{"formula": "4H-SiC", "sg": "P63mc", "case": "F on C's site next to a vacancy of Si, 4H polytype, charge 0, spin 1/2, on the hexagonal site of C and the quasi-cubic site of Si, about C1 symmetry, nucleus: C with 3 Si at 1.78 to 1.80 Å, 3.34 Å from the atom with the most spin", "xc": "r²SCAN on HSE06 geometries", "remark": "in a test radical the isotropic part was over 25% off the all-electron value", "carbon-13 contact hyperfine coupling [MHz]": 49.5, "dipolar ¹³C hyperfine coupling constant T (A∥ = a_iso + 2T) [MHz]": 16.9}